r²SCAN, from the Fermi surface gives hexagonal Nb2BAs [P6_3/mmc, No. 194] a mean plasma frequency of 3.13 eV.

r²SCAN, from the Fermi surface gives rhombohedral La2RuCuH2 [R3m, No. 160] a mean plasma frequency of 2.50 eV.

r²SCAN, from the Fermi surface predicts that In5Sn3 [Pmma] has a mean plasma frequency of 4.50 eV.

r²SCAN, from the Fermi surface gives cubic Mo2Cu3Ga8 [I-43d, No. 220] a mean plasma frequency of 2.46 eV.

r²SCAN, from the Fermi surface predicts that cubic KBaBi2O6 [Fm-3m, No. 225] has a mean plasma frequency of 3.93 eV.

r²SCAN+rVV10, from the Fermi surface gives tetragonal PrB2C2 [P4/mbm, No. 127] a mean plasma frequency of 5.19 eV.

r²SCAN+rVV10, from the Fermi surface predicts that LiSc3Zn8 [Pmmm] has a mean plasma frequency of 4.04 eV.

r²SCAN, from the Fermi surface predicts that tetragonal Zr3Ga2 [P4/mbm, No. 127] has a mean plasma frequency of 2.34 eV.

r²SCAN, from the Fermi surface gives monoclinic TaW2Al8 [C2/m, No. 12] a mean plasma frequency of 1.97 eV.

PBEsol, from the Fermi surface gives tetragonal SrCuPF [P4/nmm, No. 129] a mean plasma frequency of 3.59 eV.

r²SCAN, from the Fermi surface gives rhombohedral Rh4Ge3Te5 [R3, No. 146] a mean plasma frequency of 0.98 eV.

r²SCAN+rVV10, from the Fermi surface predicts that monoclinic La3Ac3B2N7 [Cm, No. 8] has a mean plasma frequency of 1.75 eV.